Within ωB97M-V/SMD//B3LYP-D4, the breaking of the Ti-O bond by H3PO4(aq) in titanium silicate modeled as the cluster Ti(OH)3-OSi(OH)3 (3 further explicit waters, etchant at 1 mol/L, a path on which the metal first binds the new group) (remark: this method missed its lab check; the metal has fewer neighbors than in many solids, so may react far more easily than its film; the metal may hold too few waters; ωB97M-V's barriers on metals are below measured ones; forms with a further bridge, which can be much lower, were left out) is found to have a ΔG‡ at 25 °C (maximum rise in G from the reactants or any prior on- or off-path minimum) of 48.4 kJ mol⁻¹ and a log10 of the Eyring rate constant per bond (s⁻¹) at 25 °C and 1 M etchant of 4.3.
Within PBE0-D3(BJ)/SMD//B3LYP-D4, the aqueous oxidation of the Ge-Ge bond of GeH2(GeH3)-GeH3 (a cluster model of germanium) by H2O2 (3 further explicit waters, etchant at 1 mol/L, one-step oxidation) (remark: this method missed its lab check; B3LYP-D4 and ωB97M-V disagree, so the saddle may be misplaced; ωB97M-V's barriers for Ge and SiGe are far above those from measured etch rates) is found to have a maximum Gibbs energy rise from the reactants or any minimum to a later transition state at 25 °C of 151.7 kJ mol⁻¹ and a log10 of the Eyring rate constant per bond (s⁻¹) at 25 °C and 1 M etchant of -13.8.
the Si–N bond-breaking reaction between HF and Si(NH2)2-NH in the Si3N4 model ring Si(NH2)2NH(SiH2NH) under aqueous conditions (3 further explicit waters, etchant at 1 mol/L, associative path) was studied in LC-ωPBE-D3(BJ)/SMD//B3LYP-D4 (remark: this method missed its lab check; probably overstates the barrier, as another protonated group would leave first; ωB97M-V's Si-N barriers are far below those from measured etch rates), where its maximum Gibbs energy rise from the reactants or any minimum to a later transition state at 25 °C equals 17.9 kJ mol⁻¹ and its log10 of the Eyring rate constant per bond (s⁻¹) at 25 °C and 1 M etchant equals 9.7.
Within LC-ωPBE-D3(BJ)/SMD//B3LYP-D4, the aqueous cleavage of the Si-Si bond of SiH(SiH3)2-SiH3 (a cluster model of silicon) by water (helped by HF) (3 further explicit waters, etchant at 1 mol/L, direct path with no adduct) (remark: this method missed its lab check) is found to have a maximum Gibbs energy rise from the reactants or any minimum to a later transition state at 25 °C of 162.9 kJ mol⁻¹ and a log10 of the Eyring rate constant per bond (s⁻¹) at 25 °C and 1 M etchant of -15.7.
the aqueous cleavage of the Si-N bond of Si(OH)2-NH in the ring Si(OH)2NH(SiH2NH) (a cluster model of silicon nitride) by water (3 further explicit waters, in pure water, associative path) was studied in DLPNO-CCSD(T)/CBS//B3LYP-D4 plus ωB97M-V/SMD solvation (remark: this method missed its lab check; ωB97M-V's Si-N barriers are far below those from measured etch rates), where its maximum Gibbs energy rise from the reactants or any minimum to a later transition state at 25 °C equals 50.4 kJ mol⁻¹ and its log₁₀(k_TST/s⁻¹) per bond (pure H₂O, 25 °C) equals 4.0.
Within r²SCAN-D4/SMD//B3LYP-D4, the aqueous cleavage of the Si-Cl bond of Si(OSiH3)2(OH)-Cl (a cluster model of SiO2 with leftover Cl) by water (3 further explicit waters, in pure water, associative path) (remark: this method missed its lab check) is found to have a maximum Gibbs energy rise from the reactants or any minimum to a later transition state at 25 °C of 42.2 kJ mol⁻¹ and a log₁₀(k_TST/s⁻¹) per bond (pure H₂O, 25 °C) of 5.4.
F⁻-induced rupture of the Si–Si bond in the model silicon cluster Si(SiH3)(OH)2-SiH3 in water with NH4⁺ present (3 further explicit waters, etchant at 1 mol/L, its parts already together, an alternative to the lowest path found, associative path) was studied in LC-ωPBE-D3(BJ)/SMD//B3LYP-D4 (remark: this method missed its lab check), where its maximum Gibbs energy rise from the reactants or any minimum to a later transition state at 25 °C equals 67.2 kJ mol⁻¹.
Within PBE0-D3(BJ)/SMD//B3LYP-D4, the solution-phase oxidation by ClO⁻ of the Si–Si linkage in SiH(SiH3)2–SiH3 (a cluster mimicking silicon, with water as solvent) (3 further explicit waters, etchant at 1 mol/L, an alternative to the lowest path found, multistep oxidation) (remark: this method missed its lab check; the vibrations don't confirm a saddle) is found to have a maximum Gibbs energy rise from the reactants or any minimum to a later transition state at 25 °C of 50.3 kJ mol⁻¹.
the aqueous cleavage of the Al-O bond of [Al(OH)3-OSi(OH)3]⁻ (a cluster model of a silicate of Al) by HF with H3O⁺ (3 further explicit waters, etchant at 1 mol/L, its parts already together, a path on which the metal first binds the new group) was studied in LC-ωPBE-D3(BJ)/SMD//B3LYP-D4 (remark: this method missed its lab check; the metal has fewer neighbors than in many solids, so may react far more easily than its film; the metal may hold too few waters; ωB97M-V's barriers on metals are below measured ones; forms with a further bridge, which can be much lower, were left out), where its maximum Gibbs energy rise from the reactants or any minimum to a later transition state at 25 °C equals 46.0 kJ mol⁻¹ and its log10 k (Eyring, per bond, k in s⁻¹, 25 °C, 1 M preassociated etchant) equals 4.7.
Within ωB97M-V/C-PCM//B3LYP-D4, the aqueous cleavage of the Si-Ge bond of SiH(SiH3)2-GeH3 (a cluster model of SiGe) by water (3 further explicit waters, in pure water, an alternative to the lowest path found, associative path) (remark: this method missed its lab check; ωB97M-V's barriers for Ge and SiGe are far above those from measured etch rates) is found to have a maximum Gibbs energy rise from the reactants or any minimum to a later transition state at 25 °C of 145.9 kJ mol⁻¹.
Within r²SCAN-D4/SMD//B3LYP-D4, Ge–Ge bond cleavage by water in the Ge cluster model GeH(OH)2-GeH3 in the aqueous phase (3 further explicit waters, in pure water, an alternative to the lowest path found, associative path) (remark: this method missed its lab check; ωB97M-V's barriers for Ge and SiGe are far above those from measured etch rates) is found to have a maximum Gibbs energy rise from the reactants or any minimum to a later transition state at 25 °C of 134.0 kJ mol⁻¹.
Within DLPNO-CCSD(T)/CBS//B3LYP-D4 plus ωB97M-V/SMD solvation, the aqueous cleavage of the Si-Cl bond of SiH3-Cl by HF (3 further explicit waters, etchant at 1 mol/L, associative path) (remark: this method missed its lab check; rough, as its top isn't a saddle) is found to have a maximum Gibbs energy rise from the reactants or any minimum to a later transition state at 25 °C of 42.7 kJ mol⁻¹ and a log10 of the Eyring rate constant per bond (s⁻¹) at 25 °C and 1 M etchant of 5.3.
the aqueous cleavage of the Si-O bond of Si(OH)3-OSiH3 (a cluster model of SiO2) by water (helped by acetic acid) (3 further explicit waters, etchant at 1 mol/L, an alternative to the lowest path found, associative path) was studied in ωB97M-V/SMD//B3LYP-D4 (remark: this method missed its lab check), where its maximum Gibbs energy rise from the reactants or any minimum to a later transition state at 25 °C equals 80.5 kJ mol⁻¹.
aqueous Si-Ge scission with F⁻ as the etching species (SiHF2-GeH3 cluster for SiGe) (3 further explicit waters, etchant at 1 mol/L, associative path) was studied in DLPNO-CCSD(T)/CBS//B3LYP-D4 plus ωB97M-V/SMD solvation (remark: this method missed its lab check; ωB97M-V's barriers for Ge and SiGe are far above those from measured etch rates), where its maximum Gibbs energy rise from the reactants or any minimum to a later transition state at 25 °C equals 49.3 kJ mol⁻¹ and its log10 of the Eyring rate constant per bond (s⁻¹) at 25 °C and 1 M etchant equals 4.1.
Within r²SCAN-D4/SMD//B3LYP-D4, HF-mediated Zr–O bond scission in the ZrO2 model cluster Zr(OH)2F-OZr(OH)3 in water (3 further explicit waters, etchant at 1 mol/L, a second alternative to the lowest path found, a path on which the metal first binds the new group) (remark: this method missed its lab check; the metal has fewer neighbors than in many solids, so may react far more easily than its film; the metal may hold too few waters; ωB97M-V's barriers on metals are below measured ones; forms with a further bridge, which can be much lower, were left out) is found to have a maximum Gibbs energy rise from the reactants or any minimum to a later transition state at 25 °C of 43.8 kJ mol⁻¹.
Within PBE0-D3(BJ)/SMD//B3LYP-D4, aqueous-phase oxidation of Si(OH)2F-H at the Si-H bond by the HO2⁻ anion (3 further explicit waters, etchant at 1 mol/L, multistep oxidation) (remark: this method missed its lab check) is found to have a maximum Gibbs energy rise from the reactants or any minimum to a later transition state at 25 °C of 56.2 kJ mol⁻¹ and a log10 of the Eyring rate constant per bond (s⁻¹) at 25 °C and 1 M etchant of 2.9.